DFT results

unmodified copper (100), ordered monolayer of the thiol C18H38S (R-SH → RS* + ½ H2, R = octadecyl), 2-molecule cell, 5.26 molecules/nm² by rev-vdW-DF2 (remark: this kind of calculation missed its lab check; without the metal adatoms that real thiolates bind) => monolayer thickness (from the uncoated surface's top atom to the molecules', not counting H) 21.8 Å